Computed values

Within r²SCAN, Cd5(AsO4)3Cl (P6_3/m, hexagonal) is found to have a ∂Eg/∂p of 66.0 meV/GPa, a calculated bandgap volume deformation potential αV of -6.12 eV, a calculated V(∂Eg^dir/∂V) of -6.12 eV and a bulk modulus B of 92.8 GPa.

Within r²SCAN, BaGa2Ge2O8 (P21/c) is found to have a ∂Eg/∂p of 31.7 meV/GPa, a calculated bandgap volume deformation potential αV of -1.95 eV, a calculated V(∂Eg^dir/∂V) of -1.95 eV and a bulk modulus B of 61.5 GPa.

ZrNF (P2_1/c, monoclinic) was studied in r²SCAN, where its ∂Eg/∂p equals 7.2 meV/GPa, its calculated bandgap volume deformation potential αV equals -1.14 eV, its calculated V(∂Eg^dir/∂V) equals -1.66 eV and its bulk modulus B equals 157 GPa.

Within r²SCAN, garnet-type Na3Ga3Te2O12 is found to have a ∂Eg/∂p of 64.0 meV/GPa, a calculated bandgap volume deformation potential αV of -7.34 eV, a calculated V(∂Eg^dir/∂V) of -7.34 eV and a bulk modulus B of 115 GPa.

Within r2SCAN+rVV10, SrAl4Te7 (strontium aluminum telluride) (Pmn2_1, orthorhombic) is found to have a ∂Eg/∂p of -240 meV/GPa, a calculated bandgap volume deformation potential αV of 4.31 eV, a calculated V(∂Eg^dir/∂V) of 4.26 eV and a bulk modulus B of 18.0 GPa.

BaLaAuSe3 (barium lanthanum gold selenide) (P2_1/m, monoclinic) was studied in r2SCAN+rVV10, where its ∂Eg/∂p equals -22.4 meV/GPa, its calculated bandgap volume deformation potential αV equals 1.00 eV, its calculated V(∂Eg^dir/∂V) equals 0.84 eV and its bulk modulus B equals 44.6 GPa.

CaBiO3 (P21/c) was studied in r²SCAN, where its ∂Eg/∂p equals 1.6 meV/GPa, its calculated bandgap volume deformation potential αV equals -0.20 eV, its calculated V(∂Eg^dir/∂V) equals -0.70 eV and its bulk modulus B equals 123 GPa.

Within r²SCAN, AgZnPdF6 (silver zinc palladium fluoride) (C2/c, monoclinic) is found to have a ∂Eg/∂p of -72.9 meV/GPa, a calculated bandgap volume deformation potential αV of 3.26 eV, a calculated V(∂Eg^dir/∂V) of 3.18 eV, a fractional change in magnetic moment per fractional change in volume of -0.61 and a bulk modulus B of 44.7 GPa.

C17H11ClO2 (P2_1, monoclinic) was studied in r2SCAN+rVV10, where its ∂Eg/∂p equals -71.7 meV/GPa, its calculated bandgap volume deformation potential αV equals 0.80 eV, its calculated V(∂Eg^dir/∂V) equals 0.66 eV and its bulk modulus B equals 11.1 GPa.

PdInTaO6 (palladium indium tantalum oxide) (P4_2nm, tetragonal) was studied in r²SCAN, where its ∂Eg/∂p equals 16.6 meV/GPa, its calculated bandgap volume deformation potential αV equals -3.56 eV, its calculated V(∂Eg^dir/∂V) equals -5.63 eV and its bulk modulus B equals 214 GPa.

EuAl2Se4 (Cccm) was studied in r2SCAN+rVV10, where its ∂Eg/∂p equals -94.1 meV/GPa, its calculated bandgap volume deformation potential αV equals 3.45 eV, its calculated V(∂Eg^dir/∂V) equals 3.45 eV, its fractional change in magnetic moment per fractional change in volume equals 0.01 and its bulk modulus B equals 36.7 GPa.

Within r²SCAN, BaMnSi2S6 (C2/c, monoclinic) is found to have a ∂Eg/∂p of -4.2 meV/GPa, a calculated bandgap volume deformation potential αV of 0.21 eV, a calculated V(∂Eg^dir/∂V) of -0.01 eV, a fractional change in magnetic moment per fractional change in volume of 0.09 and a bulk modulus B of 49.7 GPa.

SrAg2F8 (strontium silver fluoride) (I422, tetragonal) was studied in r²SCAN, where its ∂Eg/∂p equals -35.7 meV/GPa, its calculated bandgap volume deformation potential αV equals 1.14 eV, its calculated V(∂Eg^dir/∂V) equals 0.75 eV and its bulk modulus B equals 31.9 GPa.

Within r²SCAN, BaCa2PtO5 (Immm) is found to have a ∂Eg/∂p of 16.9 meV/GPa, a calculated bandgap volume deformation potential αV of -2.18 eV, a calculated V(∂Eg^dir/∂V) of -3.79 eV and a bulk modulus B of 129 GPa.

CaVAsO6 (P-31c) was studied in r²SCAN, where its ∂Eg/∂p equals 6.0 meV/GPa, its calculated bandgap volume deformation potential αV equals -0.68 eV, its calculated V(∂Eg^dir/∂V) equals -0.80 eV and its bulk modulus B equals 113 GPa.

Within r²SCAN, Ta2Pt3Se8 (tantalum platinum selenide) (Pbam, orthorhombic) is found to have a ∂Eg/∂p of -44.8 meV/GPa, a calculated bandgap volume deformation potential αV of 1.20 eV, a calculated V(∂Eg^dir/∂V) of 0.60 eV and a bulk modulus B of 26.7 GPa.